crystal, symmetry, method, result
orthorhombic Ag5Al7La, "Imm2, #44", r2SCAN meta-GGA, ε2 at 3 eV excluding the intraband (Drude) term 17; ε2 at 5 eV excluding the intraband (Drude) term 4.7
YbBe2H6, P-1, r2SCAN meta-GGA, ε2 at 3 eV excluding the intraband (Drude) term 1.0; ε2 at 5 eV excluding the intraband (Drude) term 2.1
tetragonal LaMn2P2, "I4/mmm, #139", r2SCAN meta-GGA, ε2 at 3 eV excluding the intraband (Drude) term 12; ε2 at 5 eV excluding the intraband (Drude) term 8.2
hexagonal Al3Ge2Mg3Ni, "P-62m, #189", r2SCAN meta-GGA, ε2 at 3 eV excluding the intraband (Drude) term 26; ε2 at 5 eV excluding the intraband (Drude) term 7.3
hexagonal Fe3Ti2Zn, "P6_3/mmc, #194", r2SCAN meta-GGA, ε2 at 3 eV excluding the intraband (Drude) term 17; ε2 at 5 eV excluding the intraband (Drude) term 5.9
tetragonal BaMgSn2Zn, "I-4m2, #119", r2SCAN meta-GGA, ε2 at 0.5 eV excluding the intraband (Drude) term 23; ε2 at 0.75 eV excluding the intraband (Drude) term 12; ε2 at 1 eV excluding the intraband (Drude) term 15; ε2 at 1.25 eV excluding the intraband (Drude) term 24; ε2 at 1.5 eV excluding the intraband (Drude) term 22; ε2 at 2 eV excluding the intraband (Drude) term 24
tetragonal Ga6NiY, "P4/mmm, #123", r2SCAN meta-GGA, ε2 at 0.5 eV excluding the intraband (Drude) term 71; ε2 at 0.75 eV excluding the intraband (Drude) term 51; ε2 at 1 eV excluding the intraband (Drude) term 35; ε2 at 1.25 eV excluding the intraband (Drude) term 32; ε2 at 1.5 eV excluding the intraband (Drude) term 31; ε2 at 2 eV excluding the intraband (Drude) term 26
Sr4Pd3In, Pmm2, r2SCAN meta-GGA, ε2 at 0.5 eV excluding the intraband (Drude) term 54; ε2 at 0.75 eV excluding the intraband (Drude) term 37; ε2 at 1 eV excluding the intraband (Drude) term 21; ε2 at 1.25 eV excluding the intraband (Drude) term 14; ε2 at 1.5 eV excluding the intraband (Drude) term 16; ε2 at 2 eV excluding the intraband (Drude) term 12
tetragonal Al5Ga2La2, "P4/mmm, #123", r2SCAN meta-GGA, ε2 at 3 eV excluding the intraband (Drude) term 17; ε2 at 5 eV excluding the intraband (Drude) term 7.3
monoclinic Au2Ca2In3, "C2/m, #12", r2SCAN meta-GGA, ε2 at 3 eV excluding the intraband (Drude) term 8.6; ε2 at 5 eV excluding the intraband (Drude) term 4.8
tetragonal In7Pd2Sc, "I4/mmm, #139", r2SCAN meta-GGA, ε2 at 0.5 eV excluding the intraband (Drude) term 68; ε2 at 0.75 eV excluding the intraband (Drude) term 43; ε2 at 1 eV excluding the intraband (Drude) term 36; ε2 at 1.25 eV excluding the intraband (Drude) term 31; ε2 at 1.5 eV excluding the intraband (Drude) term 33; ε2 at 2 eV excluding the intraband (Drude) term 27
CuZnSn, F-43m, r2SCAN meta-GGA, ε2 at 0.5 eV excluding the intraband (Drude) term 34; ε2 at 0.75 eV excluding the intraband (Drude) term 29; ε2 at 1 eV excluding the intraband (Drude) term 12; ε2 at 1.25 eV excluding the intraband (Drude) term 12; ε2 at 1.5 eV excluding the intraband (Drude) term 10; ε2 at 2 eV excluding the intraband (Drude) term 13
tetragonal Ge4Ir3Y2Zn, "P-4m2, #115", r2SCAN meta-GGA, ε2 at 3 eV excluding the intraband (Drude) term 10; ε2 at 5 eV excluding the intraband (Drude) term 8.3
orthorhombic Ir2Y2Zr, "Immm, #71", r2SCAN meta-GGA, ε2 at 0.5 eV excluding the intraband (Drude) term 68; ε2 at 0.75 eV excluding the intraband (Drude) term 51; ε2 at 1 eV excluding the intraband (Drude) term 36; ε2 at 1.25 eV excluding the intraband (Drude) term 29; ε2 at 1.5 eV excluding the intraband (Drude) term 22; ε2 at 2 eV excluding the intraband (Drude) term 20
tetragonal Cu2MnNi, "I-4m2, #119", r2SCAN meta-GGA, ε2 at 0.5 eV excluding the intraband (Drude) term 5.9; ε2 at 0.75 eV excluding the intraband (Drude) term 4.9; ε2 at 1 eV excluding the intraband (Drude) term 17; ε2 at 1.25 eV excluding the intraband (Drude) term 28; ε2 at 1.5 eV excluding the intraband (Drude) term 23; ε2 at 2 eV excluding the intraband (Drude) term 18
cubic AcCuO3, "Pm-3m, #221", r2SCAN meta-GGA, ε2 at 0.5 eV excluding the intraband (Drude) term 0.00; ε2 at 0.75 eV excluding the intraband (Drude) term 3.4; ε2 at 1 eV excluding the intraband (Drude) term 52; ε2 at 1.25 eV excluding the intraband (Drude) term 25; ε2 at 1.5 eV excluding the intraband (Drude) term 17; ε2 at 2 eV excluding the intraband (Drude) term 6.9